Q: What does DD-PBE0 on HSE06 geometries give for interstitial Zr in diamond cubic Si [Fd-3m] (charge +1, spin 3/2, about Td symmetry, nucleus: Si with 4 Si at 2.34 to 2.36 Å, 4.54 Å from the atom with the most spin, mean of 12 alike)?
A: The net spin on the atom (in its Voronoi cell) is 0.014 electrons.

Q: What does r²SCAN on HSE06 geometries give for the point defect B_i in 4H-SiC (4H polytype, charge 0, spin 1/2, about Cs symmetry, nucleus: Si with 3 C at 1.86 to 1.87 Å and 1 B at 1.87 Å, 2.88 Å from the atom with the most spin) (remark: this charge is never the stable one)?
A: The net spin on the atom (in its Voronoi cell) is 0.063 electrons.

Q: What does HSE give for the point defect Ni_i in monoclinic HfO2 [P21/c] (charge +3, spin 1/2, about C1 symmetry, nucleus: Ni with 4 O at 1.83 Å and 2 Hf at 2.56 to 2.61 Å, part of the defect and with the most spin)?
A: The net spin on the atom (in its Voronoi cell) is 0.960 electrons, the net s spin on the atom (in its PAW sphere) is 0.025 electrons, the net p spin on the atom (in its PAW sphere) is 0.005 electrons and the net d spin on the atom (in its PAW sphere) is 0.904 electrons.

Task: estimate the HSE result for the C_N–O_i complex in beta-Si3N4 [P63/m] (charge 0, spin 1/2, on the N site with 3 Si at a mean 1.74 Å, about Cs symmetry, nucleus: Si with 3 N at 1.72 to 1.73 Å and 1 C at 1.89 Å, 2.54 Å from the atom with the most spin, mean of 2 alike).
Answer: net spin on the atom (in its Voronoi cell) 0.052 electrons, net s spin on the atom (in its PAW sphere) 0.013 electrons, net p spin on the atom (in its PAW sphere) 0.028 electrons and net d spin on the atom (in its PAW sphere) 0.006 electrons